MgCl₂(101̄4) surface, top Mg atom (originally bonded to 5 Cl) carrying 2 OH (the surface has 2 Cl fewer), 1.56 nm² cell by r²SCAN+rVV10 => Bader partial charge on the magnesium atom 1.75 e, Q_Bader(ligands, total) -1.76 e, outward displacement of the Mg atom -0.32 Å, minimum bond length of the Mg atom to the surface 2.39 Å, residual coordination number of the Mg atom to the surface 3